Computed values

[DFT (r2SCAN)] Sn5O6 (tin oxide) [No. 14]: ρ = 5.87 g cm⁻³, formation energy with respect to competing phases = 44 meV atom⁻¹, atomization energy per atom = 4.52 eV/atom
[r2SCAN+rVV10] In2SbAs [P-4m2]: bulk elastic modulus = 52 GPa
[r2SCAN+rVV10] Cs2PtGe3 (cesium platinum germanide) [No. 193], spin-paired calculation: ρ = 5.82 g cm⁻³, atomization energy per atom = 3.60 eV/atom
[the study of adsorption in BEEF-vdW (on RPBE's structures)] ordered NiAs0.5P0.5 [No. 14], (1 0 0)-oriented surface, slab: large: BEEF-vdW ensemble uncertainty in the H adsorption energy = 0.11 eV, BEEF-vdW ensemble uncertainty in the S adsorption energy = 0.12 eV, BEEF-vdW ensemble standard deviation of E_ads(H) − E_ads(S) = 0.14 eV
[hybrid DFT (HSE06)] Zn3TeS2 [No. 9]: computed minimum direct energy gap = 2.50 eV, computed energy gap including spin-orbit interaction = 2.39 eV, ρ = 4.74 g cm⁻³, formation energy with respect to competing phases = 41 meV atom⁻¹
[r2SCAN+D4] SbAsSeS2 [P21/c]: ρ = 4.35 g cm⁻³, formation energy with respect to competing phases = 11 meV atom⁻¹
[r2SCAN+rVV10] hexagonal magnesium diboride, (10-12)-oriented surface: electron work function = 3.6 eV
[r2SCAN+rVV10] KBa8Cu8P8 (potassium barium copper phosphide) [No. 10]: net magnetic moment μ = 0.0 Bohr magnetons per atom
[r2SCAN+rVV10] B3AsO6 [No. 9]: net magnetic moment μ = 0.0 Bohr magnetons per atom
[r2SCAN+rVV10] InTeI [No. 31]: shear modulus G = 7 GPa, Young's modulus = 17 GPa
[DFT (r2SCAN)] MgY4GeSi2 [No. 140]: shear modulus G = 47 GPa, Young's modulus = 116 GPa
[HSEsol] Mg9In2O12 (magnesium indium oxide) [No. 12]: ρ = 4.63 g cm⁻³, formation energy with respect to competing phases = 52 meV atom⁻¹